Task: estimate the HSE06 on r2SCAN geometries result for an O atom (bonded to 4 In at 2.06 to 2.22 Å) in amorphous In2O3 (a-In2O3) (pristine, quenched model 2) (remark: such values missed their lab check; a learned potential made the glass).
Answer: ¹⁷O quadrupole coupling C_Q (eQV_zz/h) -2.74 MHz

Q: What does r2SCAN give for an O atom (of a hydroxyl; neighbours Ga at 1.89 Å (which has 4 O), Zn at 2.03 Å (4 O); H at 0.984 Å; 0.98 Å from the defect) at interstitial H (charge +1; as a hydroxyl; nearest metals Ga at 2.3 Å, Ga at 2.4 Å, Zn at 2.6 Å, Zn at 2.6 Å and Ga at 2.9 Å) in amorphous InGaZnO4 (remark: such values missed their lab check; a learned potential made the glass)?
A: The ¹⁷O quadrupole coupling C_Q (eQV_zz/h) is 7.53 MHz and the electric-field-gradient (EFG) asymmetry η is 0.38.